Computed values

crystal	symmetry	case	functional	remark	result
a single Cr adatom on Ag(100)	-	-	r2SCAN+rVV10	-	place-exchange energy with a surface atom -0.240 eV
bare Cu(111)	-	N atom (bonded to 2 H and Si, and to Cu of the surface) of intact adsorbed SiMe3(NH2), coverage 1.14 per nm²	r2SCAN ΔSCF on r2SCAN+rVV10 geometries	not checked against measurements	core-level N 1s binding-energy shift (relative to N bonded to 2 H and Si in gaseous SiMe3(NH2), after adding the adsorbate-free surface's work function) -0.32 eV; initial-state part of the N 1s shift (relative to N bonded to 2 H and Si in gaseous SiMe3(NH2), after adding the adsorbate-free surface's work function) 2.48 eV; final-state (screening) part of the N 1s shift (relative to N bonded to 2 H and Si in gaseous SiMe3(NH2), after adding the adsorbate-free surface's work function) -2.80 eV
O vacancy with added H near the amorphous HfO2/amorphous Al2O3 interface	-	0.1 Å into the a-Al2O3 from interface 1	HISS	one site in one model; shallow levels aren't counted; the passivant doesn't stay bonded at the defect; the defect moves or rebonds away from this site; its depth differs with its charge	energetically favored charge state with the Fermi level at the top of the valence band of amorphous HfO2 4 e
ZrO2(-111) (monoclinic, hydroxylated, bridging OH at 4.5 nm⁻²)	-	C atom (bonded to 3 F and C; one of 2 alike) of intact adsorbed hexafluoroacetylacetone (enol), surface coverage 0.75 nm⁻²	PBEsol ΔSCF on r2SCAN+rVV10 geometries	not checked against measurements; at best metastable, as a reacted form is lower; a bond of the surface opens	C 1s BE shift relative to the free Hhfac molecule (C bonded to 3 F and C), 2-atom average -2.07 eV
HCOOH* → CHOH* + O* on Mo(110) precovered with 10.7 CO/nm²	-	lateral cell area: 1.12 nm²	harmonic transition-state theory on RPBE//rev-vdW-DF2	the reactant is unbound in this method, so this means little	log10 of the forward rate constant in s⁻¹ at 200 °C -0.5; log10 of the forward rate constant in s⁻¹ at 300 °C 1.8; log10 of the forward rate constant in s⁻¹ at 400 °C 3.4
wurtzite AlN	P63mc	Ir on Al's site, net spin 3 μB at charge -1 and 2 μB at charge -2	DD-r2SCAN	the carrier changes its orbital on the way; from an extrapolated curve; such barriers missed their lab check, and real ones can be far lower	classical barrier to electron trapping by the defect in charge state -1, from configuration-coordinate curves 0.10 eV
amorphous In-Ga-Zn oxide (In:Ga:Zn = 2:3:1)	-	O atom (bonded to 1 In, 2 Ga and 1 Zn; 3.93 Å from the defect) at interstitial H (charge -1; as a hydroxyl; nearest metals Ga at 2.3 Å, Ga at 2.4 Å, In at 2.7 Å, In at 2.8 Å and In at 3.0 Å)	r2SCAN	such values missed their lab check; a learned potential made the glass; metals trap two of the electrons, and in HSE06 such forms are almost never as stable as charge +1; includes a lasting rearrangement of the glass	¹⁷O C_Q 2.09 MHz; quadrupolar asymmetry 0.44
reaction HF + Hf(OH)(OSiH3)3 → SiH3(OH) + HfF(OH)(OSiH3)2 in aqueous solution	-	1 M undissociated species in pure water, implicit solvent only	DLPNO-CCSD(T)/CBS//B3LYP-D4 plus ωB97M-V/SMD solvation	checked against only a few measurements; the continuum hydrates HF too weakly	Gibbs free energy of reaction at 25 °C -31.3 kJ mol⁻¹